splitting of adsorbed SiBr3Cl into adsorbed SiBr2Cl and one bromine adatom on the silicon-terminated (210) face of HfSi (axis lengths b < c < a)
functional: rev-vdW-DF2
d(Si–Br) at the transition state for the bond being cleaved: 2.36 Å
abs(ν_imag) at the TS, rigid slab: 60 cm-1
transition-state net Bader charge of the adsorbate: -0.38 e
ZPE difference between transition state and initial state: -0.02 eV